Computed values

Task: estimate the vdW-DF-cx result for MgAg2SnS4 [I-4].
Answer: formation energy -0.65 eV atom⁻¹

Q: What does RPA@r²SCAN give for Ir3Si2 [P-3m1]?
A: The formation energy is -0.58 eV atom⁻¹.

Q: What does DFT (PBEsol) give for monoclinic GaAl2SbP2 [Cm, monoclinic]?
A: The formation energy is -0.34 eV atom⁻¹.

Q: What does revTPSS give for cubic Ir2CuAl [Fm-3m, cubic]?
A: The formation energy is -0.36 eV atom⁻¹.

Task: estimate the vdW-DF-cx result for HfTiNbSe6 [R3].
Answer: formation energy -1.09 eV atom⁻¹

Q: What does rVV10 give for Ge2S3Se [P-3m1]?
A: The formation energy is -0.23 eV atom⁻¹.

Q: What does DFT (PBEsol) give for rhombohedral KCoS2 [R3m, rhombohedral]?
A: The formation energy is -0.74 eV atom⁻¹.

Task: estimate the HSE06 hybrid DFT result for SrAgGa [Imm2] (remark: doubtful: it includes the strain energy of another functional's geometry).
Answer: formation energy -0.39 eV atom⁻¹

Task: estimate the HSE06 hybrid DFT result for Hf2N [P-3m1].
Answer: formation energy -1.29 eV atom⁻¹

Task: estimate the BLYP result for KNaS2O5 [P21/m] (remark: doubtful: it includes the strain energy of another functional's geometry).
Answer: formation energy -1.53 eV atom⁻¹

Q: What does vdW-DF2 give for tetragonal TiZn2Ga [P4/mmm, tetragonal]?
A: The formation energy is -0.20 eV atom⁻¹.

Task: estimate the MACE-MPA-0 (machine-learned potential) result for rhombohedral GaGeBi [R-3m, rhombohedral].
Answer: formation energy 0.10 eV atom⁻¹

Q: What does DFT (PBEsol) give for cubic CuNiP [F-43m, cubic]?
A: The formation energy is -0.29 eV atom⁻¹.

Task: estimate the r2SCAN meta-GGA result for orthorhombic lanthanum tungsten nitride [Pmc21, orthorhombic].
Answer: formation energy -1.21 eV atom⁻¹

Task: estimate the LAK result for monoclinic Ti2RuMoC4 [P2/m, monoclinic] (remark: doubtful: it includes the strain energy of another functional's geometry).
Answer: formation energy -0.28 eV atom⁻¹

Q: What does HSE06 hybrid DFT give for trigonal Ta2W2CN3 [P3m1, trigonal] (remark: doubtful: it includes the strain energy of another functional's geometry)?
A: The formation energy is -0.64 eV atom⁻¹.

Q: What does BEEF-vdW give for TiNbGe [Pmmn] (remark: doubtful: it includes the strain energy of another functional's geometry)?
A: The formation energy is -0.45 eV atom⁻¹.

Q: What does r²SCAN+D3(BJ) give for trigonal hafnium molybdate [P-3m1, trigonal]?
A: The formation energy is -2.55 eV atom⁻¹.

Q: What does r2SCAN meta-GGA give for monoclinic AuBiO2 [C2/m, monoclinic]?
A: The formation energy is -0.78 eV atom⁻¹.

Q: What does DFT-LDA give for cubic CdHe2SnF6 [Fm-3m, cubic]?
A: The formation energy is -2.04 eV atom⁻¹.

Q: What does HSE06 hybrid DFT give for RbFeO3 [R-3m]?
A: The formation energy is -0.79 eV atom⁻¹.

Q: What does DFT (PBEsol) give for tetragonal LuAgO [P4/nmm, tetragonal]?
A: The formation energy is -2.02 eV atom⁻¹.

Task: estimate the rev-vdW-DF2 result for tetragonal Ba2Au [I4/mmm, tetragonal].
Answer: formation energy -0.53 eV atom⁻¹

Task: estimate the r2SCAN meta-GGA result for trigonal CsSrTlI6 [P312, trigonal].
Answer: formation energy -1.33 eV atom⁻¹